{"formula": "ZnCo3Mn2", "sg": "P-3m1", "xc": "HLE17", "net magnetic moment [μB per atom]": 1.89}
{"formula": "CdSnBr6", "sg": "P3", "xc": "HSE06", "calculated band gap [eV]": 1.50}